DFT results

crystal, system, functional, remark, result
"P42/nmc-phase ZrO2 whose cation sites are 3.12% Ca and whose O sites are 1.56% vacant, the vacancies compensating the dopant", "polar-phase (111) in-plane lattice, ε_∥ = +2%, this phase in its lowest-energy epitaxial orientation, single quasirandom Zr31CaO63 supercell", r²SCAN+rVV10, "the tetragonal cell is distorted, and is tetragonal only on average", "Z*(Ca), mean 2.53 e; Z*(Zr), mean 5.37 e; Z*(O), mean -2.68 e"
monoclinic P21/c HfO2 with 3.12% cation-site Ca doping and 1.56% of O sites vacant for charge compensation, "polar-phase (001) in-plane lattice, ε_∥ = -2%, this phase in its lowest-energy epitaxial orientation, single quasirandom Hf31CaO63 supercell", r²SCAN+rVV10, -, "Z*(Ca), mean 2.58 e; Z*(Hf), mean 5.12 e; Z*(O), mean -2.56 e"
monoclinic P21/c Hf0.5Zr0.5O2 with 3.12% cation-site Ca doping and 1.56% of O sites vacant for charge compensation, "polar-phase (001) in-plane lattice, ε_∥ = +3%, this phase in its lowest-energy epitaxial orientation, single quasirandom Zr16Hf15CaO63 supercell", r²SCAN+rVV10, -, "Z*(Ca), mean 2.53 e; Z*(Hf), mean 5.14 e; Z*(Zr), mean 5.21 e; Z*(O), mean -2.59 e"